compound, symmetry, theory, result
C10H8Br2N2Zn, "C2/c, #15", r²SCAN+rVV10, modulus of the zinc nuclear quadrupole coupling e²Qq/h 17.7 MHz; highest-frequency Zn NQR line 5.11 MHz; Br-site V_zz 24.5 ×10²¹ V/m²; η_Q(Br) 0.17; modulus of the bromine nuclear quadrupole coupling e²Qq/h 183 MHz; highest-frequency Br NQR line 91.7 MHz
MgTiNi2Sn2, "R3m, #160", r²SCAN, modulus of the titanium nuclear quadrupole coupling e²Qq/h 4.13 MHz; highest-frequency Ti NQR line 0.886 MHz